Simulation summary

freestanding (101)-oriented tetragonal HfO2 (P42/nmc) thin film with a thickness of 5 cation layers, clean surfaces, biaxial strain ε = -1.5%, indices of the 3.6 × 3.6 × 5.2 Å bulk cell; PBEsol on r2SCAN+rVV10 geometries (remark: not checked against measurements); surface energy (mean of both faces, relative to the equally strained crystal): 1.13 J/m2; energy relative to the bulk monoclinic (P21/c) phase without strain: 447.9 meV per cation; energy of the equally strained crystal that it was cut from relative to the bulk monoclinic (P21/c) phase without strain: 142.9 meV per cation; magnitude of the difference between its faces' vacuum levels: 0.00 eV
substrate-free Hf0.5Zr0.5O2 film with a thickness of 6 cation layers, cut parallel to the (001) plane of the polar Pca21 crystal, polar c axis, alternating Hf/Zr planes, F⁻ and H⁺ added to the positive and negative faces respectively, 1 of each per 26 Å² surface cell; r2SCAN+rVV10 (remark: not checked against measurements); surface energy (mean of both faces, relative to the crystal and free HF at 0 K): 1.39 J/m2; energy relative to the bulk monoclinic (P21/c) phase and free HF at 0 K: 420.6 meV per cation; energy of the crystal that it was cut from relative to the bulk monoclinic (P21/c) phase: 39.3 meV per cation